[GGA-PBEsol] Ag₄TeSeS₄ (space group Cm): density of states within about 0.4 eV of the Fermi level = 0.450 states/eV per atom
[BEEF-vdW] AlGa₂Si₃P₃ (space group Cm): hole mass (harmonic mean over directions) = 0.292 m_e, energy of mixing from AlSiP and GaSiP in the R3m structure = 1.021 meV/atom
[r²SCAN] Y₂FeCo₃Si₄ (space group P4̄m2), Cu at the Co position (CuCo) (site 2 of 3), 1 out of 12: lattice constant a = 3.895 Å, lattice constant c = 9.614 Å, mean distance from the doped site to its 4 nearest neighbours = 2.318 Å, change in volume per atom = 0.566 %
[GGA-PBEsol] Mg₃YPd₄ (space group P4/mmm): density of states within about 0.4 eV of the Fermi level = 0.395 states/eV per atom
[SOGGA] CoPtPdNi (space group I4̄m2): density of states within about 0.2 eV of the Fermi level = 1.255 states/eV per atom, mean Fermi velocity = 2.831 10⁵ m/s, spin polarisation near the Fermi level = -62.78 %, largest spin moment on one atom = 1.918 μB
[r²SCAN+D3(BJ)-ATM] Zr₂N₂O (space group C2/m): volume = 13.9 Å³ per atom
[r²SCAN] Ga₂AlNAs₂ (space group Cm): density of states within about 0.2 eV of the Fermi level = 0.018 states/eV per atom
[HSE] La8IrPt5 (space group I-4), neutral Pt-on-La antisite (next to 3 Pt), 28-atom cell, from the pure elements (remark: doubtful: it includes the strain energy of another functional's geometry): formation energy = 0.64 eV
[HSE] tetragonal barium tungsten oxide, Pb at the W position (PbW), 12.5% Pb doping: theoretical widest gap near the Fermi level = 2.032 eV, theoretical gap between filled and empty levels = 1.357 eV, net spin moment of the cell = 2 μB, largest spin moment on one atom = 0.820 μB
[HISS] LaIr₂GaGe(100) slab (space group P4/nmm), 12.6-Å-thick slab: work function = 3.75 eV
[r²SCAN+SOC] TaWSe3Te (space group Imm2), neutral Te-on-Se antisite (site 2 of 3), 24-atom cell: density of states within about 0.4 eV of the Fermi level = 0.392 states/eV per atom
[HSE] Lu₂Ni₂In(100) slab (space group P4/mbm), 3.6-Å-thick slab: work function = 3.01 eV
[r²SCAN] CdZn₅S₅Se (space group R3), neutral interstitial O (Oᵢ), periodic cell with 24 atoms: largest shift of a host atom = 0.823 Å
[r²SCAN+SOC] MgCdHg₆S₈ (space group P4̄2m), neutral S antisite on the Hg site (SHg) (site 2 of 3), periodic cell with 32 atoms: theoretical widest gap near the Fermi level = 0.576 eV, theoretical gap between filled and empty levels = 0.576 eV
[r²SCAN] Ir4CoAl5 (space group P4/mmm), Fe substituting for Co, 1 in 4 (remark: doubtful): lattice constant a = 2.962 Å, lattice constant c = 14.86 Å, mean distance from the doped site to its 8 nearest neighbours = 2.488 Å, change in volume per atom = 0.134 %
[HSE] Ca₅MgSe₆ (space group P6̄2m): volume = 30.8 Å³ per atom
[HSE] Ag₂In₅ (space group I4/mmm), Al at the In position (AlIn) (site 2 of 3), 1 out of 25: density of states within about 0.4 eV of the Fermi level = 0.353 states/eV per atom
[DFT-LDA] CuZnGaS3 (space group Cm) (remark: doubtful: it includes the strain energy of another functional's geometry): formation energy = -0.72 eV per atom
[HSE12s] HfNbCoSi₂ (space group C2/m), Ge at the Si position (GeSi) (next to 3 Co, 4 Hf, 1 Nb and 1 Si), 1 out of 12: density of states within about 0.4 eV of the Fermi level = 0.364 states/eV per atom
[HSE] NpPd₂Si₂ (space group I4/mmm) (remark: not the ground state): density of states within about 0.2 eV of the Fermi level = 0.515 states/eV per atom, spin polarisation near the Fermi level = -10.15 %, largest spin moment on one atom = 3.700 μB
[GGA-PBEsol] YCu₃Al₂ (space group Cmmm), Lu at the Y position (LuY), 1 out of 6: density of states within about 0.4 eV of the Fermi level = 0.394 states/eV per atom
[r²SCAN] Mg₃Ga, (111) film, t ≈ 12 Å, outermost Ga atoms replaced with Y: work function = 2.72 eV
[DFT-LDA] CaGe3 (space group I4/mmm), (101) surface, 12.6 Å film: density of states within about 0.2 eV of the Fermi level = 0.426 states/eV per atom
[r²SCAN] Hf8C4N3 (space group C2/m), neutral O interstitial, 30-atom cell, from the pure elements (remark: doubtful): formation energy = -5.16 eV